Computed values

r2SCAN+U run on NiAsO2 (R-3m, no. 166) finished: R at λ = 450 nm = 38 %, R at λ = 550 nm = 48 %, R at λ = 633 nm = 51 %, R at λ = 650 nm = 51 %